We ran r²SCAN on intermetallic ScZn<sub>2</sub> (Imma, no. 74) and found that its average Bader charge of Sc is 1.54 e and its average Bader charge of Zn is -0.77 e.
We ran r²SCAN on intermetallic MnPd<sub>6</sub>Al<sub>5</sub> (Cmmm, no. 65) and found that its average Bader charge of Mn is 0.86 e, its average Bader charge of Pd is -1.63 e and its average Bader charge of Al is 1.79 e.
We ran r²SCAN on intermetallic La<sub>3</sub>YIr<sub>2</sub> (C2/m, no. 12) and found that its average Bader charge of La is 1.08 e, its average Bader charge of Y is 1.53 e and its average Bader charge of Ir is -2.38 e.
When intermetallic CaNiCu (Imma, no. 74) is calculated with r²SCAN, the average Bader charge of Ca is 1.26 e, the average Bader charge of Ni is -0.70 e and the average Bader charge of Cu is -0.56 e.